Sb4S3Se3 (space group P21/m), +0.5% biaxial strain in the (001) plane; PBE+D3(BJ); mean electron mass: 0.39 electron masses
Ba3Al2SnO8 (space group #8); PBEsol; mean electron mass: 0.44 electron masses
α-GeSe (space group Pnma); LDA (remark: doubtful: it relaxed to a cell whose proportions differ from the given one's by over 8%); mean electron mass: 0.17 electron masses
HfZrO4 (space group Pmmn), -1% uniaxial strain along [100]; AM05; mean electron mass: 0.87 electron masses